We ran rev-vdW-DF2 on the reaction RuCp2* → Ru(Cp)* + (Cp)* on Ru(0001) precovered with 1.3 (Cp) per nm² (simulation cell of 1.59 nm² in the surface plane) (remark: this method missed its lab check on clean surfaces' barriers; DFT didn't follow the whole path; it binds differently on the clean surface; the clean surface's value is doubtful) and found that its change in transition-state energy from the clean surface, with both energies relative to the gas is 0.54 eV.

When the reaction Mo(C6H6)(CO)3* → Mo(CO)3* + C6H6* on Mo(110) precovered with 11.4 O per nm² (1.75 nm² cell) is calculated with r2SCAN+rVV10//rev-vdW-DF2 (remark: the same calculation in rev-vdW-DF2 missed its lab check on clean surfaces' barriers; the layer has a lower arrangement that the search missed; the surface itself rearranges; the layer rearranges into a higher form than its reference, and a lower one may exist; only an estimate, as no saddle converged; the clean surface's cell may differ in width; the clean surface's value is doubtful), the change in transition-state energy from the clean surface, with both energies relative to the gas is 4.98 eV.

When C2H2* dissociation to 2 CH* on Rh(111) pre-covered with 4.0 I atoms/nm² (simulation cell of 1.01 nm² in the surface plane) is calculated with rev-vdW-DF2 (remark: this method missed its lab check on clean surfaces' barriers; only an estimate, as no saddle converged; the clean surface's value is doubtful), the change in transition-state energy from the clean surface, with both energies relative to the gas is 0.44 eV.